Calculated properties

At the PBEsol on r2SCAN+rVV10 geometries level, perovskite CaTiO3 with 1 Ta for Ti and 1 N for O in 8 formula units (lowest arrangement found, stress-free, space group P1, pseudocubic axes a ≤ b ≤ c) (remark: this method missed its lab check) shows an electronic dielectric constant along a of 6.16, a relative permittivity at optical frequencies for E ∥ b of 6.21 and an optical-frequency dielectric constant for E ∥ c of 6.60.

At the PBEsol on r2SCAN+rVV10 geometries level, (La, Li) co-doped rutile TiO₂ (1 Ti-site La and 1 interstitial Li in 8 f.u.) (stress-free P1 cell, most stable atomic arrangement found, axes from the ideal rutile unit cell (a ≤ b)) (remark: this method missed its lab check; the rutile cell is partly reconstructed) shows an electronic dielectric constant along a of 5.27, a relative permittivity at optical frequencies for E ∥ b of 5.39 and an optical-frequency dielectric constant for E ∥ c of 6.44.

At the GGA-PBEsol level, anatase TiO₂ co-doped with 2 In and 1 Mo on Ti sites per 8 formula units (most stable of the configurations tested, unstressed, P1 space group, axes in the ideal anatase setting with a ≤ b) (remark: the same calculation in PBEsol on the r2SCAN+rVV10 structure missed its lab check) shows an electronic dielectric constant along a of 5.80, a relative permittivity at optical frequencies for E ∥ b of 6.09 and an optical-frequency dielectric constant for E ∥ c of 5.65.

At the PBEsol on r2SCAN+rVV10 geometries level, perovskite SrTiO3 with 1 W for Ti and 1 Sr vacancy in 8 formula units (lowest arrangement found, stress-free, space group R3, pseudocubic axes a ≤ b ≤ c) (remark: this method missed its lab check) shows an electronic dielectric constant along a of 6.14, a relative permittivity at optical frequencies for E ∥ b of 6.14 and an optical-frequency dielectric constant for E ∥ c of 6.14.